First-principles data

Crystal & Space group & System & Theory & Remark & Result \\
\hline
rutile tin dioxide & P4$_{2}$/mnm, tetragonal & vanadium replacing tin, charge 0, spin 1/2, about D2h symmetry, nucleus: V with 6 O at 1.95 to 1.97 Å, part of the defect and with the most spin & PBEsol on HSE06 geometries & not checked against measurements & quadrupole coupling eQVzz/h of ⁵¹V -5.72 MHz \\
4H-silicon carbide & - & vanadium replacing silicon complexed with a silicon antisite on the carbon site, 4H polytype, charge +2, spin 1/2, on the hexagonal site of C and the hexagonal site of Si, about Cs symmetry, nucleus: V with 4 C at 2.14 to 2.39 Å and 6 Si at 2.17 to 2.64 Å, part of the defect and with the most spin & HSE06 & not checked against measurements & quadrupole coupling eQVzz/h of ⁵¹V -5.42 MHz; field-gradient asymmetry η 0.14 \\